Formula  Symmetry  Functional  Remark  Longitudinal wave speed c_L in a polycrystal [km s⁻¹]  v_t (polycrystal) [km s⁻¹]  Debye temperature from elastic wave velocities [K]  measured
Ba₃SiO₅  P-43m  rigid-ion Morse (force field)  -  4.438  2.428  302.3  -
AuCu4Sn  F-43m  PET-OMat-S (machine-learned potential)  -  3.805  1.702  233.8  -
ZnTa₂N₄  Fd-3m  MACE-MPA-0 (machine-learned potential)  -  5.698  3.141  455.0  -
ordered ScNi₄Al₀.₅In₀.₅  Immm  DFT-PBEsol  -  5.889  3.132  437.4  -
Fe₆Al₃VSi₂  Cmmm  DFT-HSE06  -  8.271  4.929  735.1  -
CuAsTe  Pmn21  DFT-PBEsol  -  3.925  1.795  219.9  -
GaSb  -  DFT-PBEsol  -  4.069  2.342  253.3  longitudinal speed of sound 4.26 km/s (298 K), transverse speed of sound 2.52 km/s, Debye temperature 266.1 K (zincblende, from elastic constants, referred to 0 K)
RbCd₂BO₃BrCl  R3  HISS  -  3.336  1.670  187.5  -
InGa2AlSbAs3  Amm2  PET-MAD-S 1.6 (machine-learned potential)  -  4.472  2.523  283.2  -
ordered EuS₀.₂₅Se₀.₅Te₀.₂₅  Cmmm  DFT-r2SCAN  -  3.673  2.235  238.3  -
CoCu₄In  F-43m  PET-OMat-S (machine-learned potential)  not the ground state  4.407  2.099  295.5  -
TaW4Ti  Cmm2  DFT-PBEsol  -  4.840  2.492  329.5  -
Hf3Sc3Ru4Ga2  I4/mmm  DFT-PBEsol  -  5.030  2.779  360.0  -
Co₄Pt  Immm  DFT-PBEsol  -  5.638  3.018  444.7  -
NiGe₂  Fm-3m  SevenNet-0 (machine-learned potential)  -  4.160  1.556  209.4  -
SrLaCuIn  F-43m  PET-MAD-S 1.6 (machine-learned potential)  -  3.246  1.669  182.2  -
NbNiCuAl  F-43m  MACE-MPA-0 (machine-learned potential)  -  5.825  2.735  382.3  -
V₆Mo₃TiCr₂  Immm  DFT-PBEsol  -  6.100  2.558  362.6  -
KNa2P  Fm-3m  SevenNet-l3i5+D3(BJ) (machine-learned potential)  -  4.765  2.754  324.6  -
La₂Ag₃Zn  Cm  DFT-PBEsol  -  3.447  1.603  189.8  -
Sn3SiCGe3  Amm2  DFT-PBEsol  -  4.275  2.239  260.3  -
Ba4Si2Se7S  Pm  DFT-PBEsol  -  3.221  1.773  192.0  -
Hf₃Bi  Pm-3n  PET-OMAD-S (machine-learned potential)  -  3.252  1.495  179.8  -
Co2LiSn  Fm-3m  PET-OMat-S (machine-learned potential)  -  5.106  2.778  390.9  -